{"formula": "m-hafnium(IV) oxide", "case": "substitutional Si on the Hf site complexed with substitutional Ta on the Hf site, charge state -1", "xc": "r²SCAN", "average net Bader charge of 2 oxygen atoms at a distance of 3.2 Å from the defect centre [e]": -1.30, "O Bader charge (one atom, 3.4 Å from the defect center) [e]": -1.28, "O Bader charge (one atom, 3.5 Å from the defect center) [e]": -1.27, "O Bader charge (one atom, 3.7 Å from the defect center) [e]": -1.44, "O Bader charge (one atom, 4.0 Å from the defect center) [e]": -1.28, "Hf Bader charge (one atom, 4.1 Å from the defect center) [e]": 2.65}
{"formula": "hafnium zirconate (HfZrO₄)", "sg": "Pc, #7", "case": "substitutional La on the Zr site complexed with an O vacancy, polar orthorhombic phase, Hf and Zr in alternate (001) planes, charge 0, spin 1/2, on the O site with 1 Hf and 2 Zr at a mean 2.11 Å, about C1 symmetry, nucleus: O with 2 Hf at 2.05 to 2.13 Å and 1 Zr at 2.17 Å, 2.13 Å from the atom with the most spin", "xc": "HSE06", "¹⁷O Fermi contact term [MHz]": -7.42, "¹⁷O anisotropic hfi parameter (A∥ − a)/2 [MHz]": -1.68, "¹⁷O quadrupolar coupling constant C_Q [MHz]": 2.34, "EFG asymmetry parameter η": 0.56, "spin density integrated over the atom's Voronoi cell [electrons]": 0.034, "l = 0 projected spin population in the atom's PAW sphere [electrons]": 0.001}
{"formula": "Mo3Si", "sg": "Pm-3n", "case": "Ni on Si's site, rich limits set by the pure elements or spontaneous vacancies, ignoring other compounds", "xc": "RPBE on r²SCAN geometries", "remark": "not checked against measurements", "heat of solution of bulk nickel at the Mo-rich limit [eV]": -0.15, "heat of solution of bulk nickel at the Si-rich limit [eV]": 1.07}
{"formula": "rutile-structured TiO₂ with 1 lead substituted for titanium and 2 interstitially incorporated hydrogen per 16 formula units", "case": "most stable of the configurations tested, unstressed P1 structure, axes as in ideal rutile with a ≤ b", "xc": "PBEsol", "remark": "the same calculation in r2SCAN+rVV10 missed its lab check; the rutile cell can't hold a distortion that may lower it; the cell is polar, so this may be a frozen ferroelectric's response; undoped rutile TiO2 comes out much too soft", "soft-mode wavenumber along a [cm-1]": 54, "frequency of the soft mode polarized along b [cm-1]": 47, "soft phonon frequency for polarization along c [cm-1]": 68}
{"formula": "hydroxylated α-Al2O3(1-102), with 4.1 terminal OH and 4.1 bridging OH per nm², after adsorbing 4.9 HCl per nm²", "case": "surface unit cell of 1.22 nm²", "xc": "r²SCAN+rVV10", "remark": "the starting surface has a lower form", "mean QTAIM (Bader) atomic charge of added H bonded to 1 O [e]": 0.62, "mean H-O bond length for added H bonded to 1 O [Å]": 0.986}
{"formula": "carbon (C)", "sg": "Fd3̄m, #227", "case": "substitutional Y, charge +2, spin 3/2, about C3v symmetry, nucleus: Y with 12 C at 2.00 to 2.61 Å, part of the defect, 2.0 Å from the atom with the most spin", "xc": "PBEsol on HSE06 geometries", "remark": "hardly checked against measurements for such a metal; the ground state is unsure; the orbital term is left out, and may be large; the isotropic part lacks core polarization", "isotropic hyperfine constant a of yttrium-89 [MHz]": -196, "⁸⁹Y dipolar hyperfine coupling constant T (A∥ = A_iso + 2T) [MHz]": 3.03}
{"formula": "HCOOH(ads) → CHOH(ads) + O(ads) on Ir(211) at a CH₂CHCH₂ precoverage of 1.8 nm⁻²", "case": "1.09 nm² surface supercell", "xc": "optB88-vdW//rev-vdW-DF2", "remark": "the same calculation in rev-vdW-DF2 missed its lab check on clean surfaces' barriers; any barrier to entering the layer is left out", "apparent activation energy relative to the gas-phase reactant [eV]": -0.42}
{"formula": "amorphous gallium zinc oxide with an atomic Ga:Zn ratio of 1:2", "case": "Zn atom (with a share of the trapped electrons; neighbours O at 1.94, 2.11 and 2.26 Å; nearest metal Zn at 2.37 Å; 3.62 Å from the defect) at interstitial H (charge -1; as a hydroxyl; nearest metals Ga at 2.3 Å, Zn at 2.4 Å, Ga at 2.6 Å, Ga at 2.7 Å and Zn at 2.8 Å)", "xc": "r²SCAN", "remark": "a learned potential made the glass; it may ionize in a larger cell; metals trap two of the electrons, and in HSE06 such forms are almost never as stable as charge +1", "Δn_s in the atomic sphere relative to the same atom without the defect": 0.13}
{"formula": "α-cristobalite SiO2(101) with 4.9 single silanols per nm²", "case": "band of the O-H stretch of weakly hydrogen-bonded OH bonded to Si (one mode per cell) at the reacting site after the step O-H* + SiMe3(NEt2) → O-SiMe2(NEt2)* + CH4, 1.6 nm² cell", "xc": "rev-vdW-DF2", "remark": "such values missed their lab check in r2SCAN+rVV10; the product may have lower forms", "band position (harmonic approximation) [cm-1]": 3561}
{"formula": "Ti3SiC2", "sg": "P63/mmc", "case": "Fe migration by the interstitial mechanism", "xc": "r²SCAN", "remark": "not checked against measurements", "barrier to migration parallel to the (001) plane [eV]": 0.63, "upper bound on the barrier to 3D long-range migration, E_m [eV]": 6.14, "solution energy at the highest saddle point, relative to bulk Fe [eV]": 1.69}
{"formula": "the reactant complex of the gas-phase protolysis WH(CH3O)Cp2 + CH3OH → W(CH3O)2Cp2 + H2", "case": "singlet", "xc": "ωB97M-V//ωB97X-D3(BJ)", "remark": "not checked against measurements", "ΔH(298 K) relative to separated reactants [kJ/mol]": -46.3}
{"formula": "clean Mo(110) surface", "case": "intact adsorbed Hf(OiPr)4, adsorbate coverage of 0.65 per nm²", "xc": "r²SCAN on r²SCAN+rVV10 geometries", "work function with the adsorbate present [eV]": 3.36}
{"formula": "an O vacancy holding two H in amorphous InGaZnO4 (cooled at 3 K/ps)", "case": "mean over sites", "xc": "HSE06 (relaxed in HSE06) + transition-state theory with r²SCAN prefactors", "remark": "a learned potential made the glass; not checked against measurements; in r2SCAN it would probably ionise first at some sites", "log10 of the hop rate (s⁻¹) for the lowest-barrier H jump between metal atoms, charge state 0, 100 °C": 3.6}
{"formula": "magnesium cluster (n = 4) on a bare RuO₂(110) substrate", "case": "most stable flat-lying geometry", "xc": "PBEsol", "remark": "the slab's magnetism may be an artefact", "shortest Mg-Mg distance in the cluster [Å]": 3.27, "min. distance to a surface oxygen atom [Å]": 2.04, "net spin magnetization of the cluster by Hirshfeld partitioning [Bohr magnetons]": 0.0, "adhesion energy from a single-point free-cluster reference at the supported geometry (positive if bound) [eV]": 11.68}
{"formula": "initially bare 4H-SiC(11-20), after adsorbing 14.9 S per nm²", "case": "1.07 nm² cell", "xc": "r²SCAN+rVV10", "remark": "a rebuilt layer, which a real surface needn't reach", "mean net atomic charge (Bader) before modification, surface C that gains 1 added S neighbors [e]": -2.78, "mean Bader charge of surface C bonded to 1 added S, after modification [e]": -1.69, "mean C–Si back-bond length before modification, for back bonds that stay intact, surface C bonded to 1 of the added S [Å]": 1.787, "average backbond length to Si after the modification for surface C bound to 1 of the added S (intact backbonds only) [Å]": 1.935}
{"formula": "amorphous indium gallium oxide with an atomic In:Ga ratio of 1:1", "case": "Ga atom (bonded to 4 O; 3.24 Å from the defect) at interstitial H (charge +1; as a hydroxyl; nearest metals Ga at 2.5 Å, In at 2.6 Å, In at 2.9 Å, Ga at 3.1 Å and Ga at 3.2 Å)", "xc": "LAK on r²SCAN geometries", "remark": "such values missed their lab check; a learned potential made the glass", "C_Q (e²qQ/h) of ⁷¹Ga [MHz]": 20.9}
{"formula": "the reaction SiH3CH3* → CH3* + SiH3* on W(110)", "xc": "harmonic transition-state theory on RPBE//rev-vdW-DF2", "remark": "it probably has a faster way to split", "log10 of the forward rate constant in s⁻¹ at 200 °C": -0.1, "log10 of the forward rate constant in s⁻¹ at 300 °C": 2.2, "log10 of the forward rate constant in s⁻¹ at 400 °C": 3.7, "log10 of the site-normalized backward rate constant in s⁻¹ at unit coverages, 300 °C": 4.8, "log10 of the reactive sticking probability at 300 °C": 0.0}
{"formula": "rearranged form of hydroxylated tetragonal SrTiO3(001), SrO-ended, with OH that bridge two Sr and lattice OH, after replacing 6.6 OH per nm² by Cl", "case": "removal of one surface atom as SrCl2(g), 1.21 nm² cell", "xc": "HSE06//r²SCAN+rVV10", "remark": "not checked against measurements; a rebuilt layer, which a real surface needn't reach; an upper bound", "lowest removal energy found among the sites, with any ligands supplied by the surface [eV]": 3.07}
{"formula": "anatase titanium(IV) oxide", "sg": "I4₁/amd, #141", "case": "substitutional Ni on the Ti site, N↑ − N↓ equivalent to 1 μB at q = +1 and 0 μB at q = 0", "xc": "HISS + one-dimensional multiphonon theory with HSE06 coupling", "remark": "the same atoms are lower as another defect; a lower electronic state was found; the host also self-traps holes; such values missed their lab check badly, and real capture can be far faster", "hole capture cross section by direct multiphonon emission at 300 K for the defect in charge state 0 [cm²]": 9.2e-15}
{"formula": "a single Os adatom on monolayer 1T-PtSe2", "xc": "HSE06//r²SCAN+rVV10", "remark": "the same calculation in r2SCAN+rVV10 missed its lab check on barriers; the adatom is metastable, as it's lower once it enters or rearranges the surface; it may sink or react before it hops; may depend on the cell and k-mesh; functionals disagree on its spin", "E_a for hopping along the fast-diffusion direction [eV]": 1.054}
{"formula": "wurtzite AlN", "sg": "P63mc", "case": "B on Al's site next to Li on Al's site, charge -1, spin 1/2, about C1 symmetry, nucleus: Al with 4 N at 1.87 to 1.95 Å, 1.95 Å from the atom with the most spin", "xc": "HSE06", "remark": "the isotropic part lacks core polarization", "smallest-magnitude principal component of A(²⁷Al) [MHz]": -24.5, "intermediate-magnitude principal value of the ²⁷Al hyperfine tensor [MHz]": -26.6, "principal ²⁷Al hyperfine coupling of largest magnitude [MHz]": -27.2}
{"formula": "amorphous indium gallium oxide with an atomic In:Ga ratio of 1:5", "case": "Ga atom (bonded to 5 O; 3.92 Å from the defect) at an O vacancy holding one H (charge -1; as H on metal; the missing O was bonded to 1 In and 2 Ga; nearest metals Ga at 1.4 Å, Ga at 1.6 Å, In at 2.4 Å, Ga at 2.9 Å and Ga at 3.4 Å)", "xc": "LAK on r²SCAN geometries", "remark": "such values missed their lab check; a learned potential made the glass; metals trap two of the electrons, and in HSE06 such forms are almost never as stable as charge +1", "C_Q (e²qQ/h) of ⁷¹Ga [MHz]": -10.9}
{"formula": "gas-phase dissociative electron attachment e⁻ + NbMe5 → NbMe4⁻ + CH3", "xc": "CCSD(T)//ωB97X-D3(BJ)", "remark": "not checked against measurements", "0 K thermochemical threshold energy [eV]": 1.23}
{"formula": "Ge-Si bond oxidation by H₂O₂ + HF in water (SiGe, cluster model GeH(OH)₂-SiH₃)", "case": "explicit solvation +3 H2O, 1 M etchant, components pre-bound, alternative to the lowest path located, stepwise oxidation", "xc": "LC-ωPBE-D3(BJ)/SMD//B3LYP-D4", "remark": "this method missed its lab check; ωB97M-V's barriers for Ge and SiGe are far above those from measured etch rates", "free energy of activation ΔG_act (25 °C, max. rise from reactants or any prior minimum) [kJ/mol]": 122.2}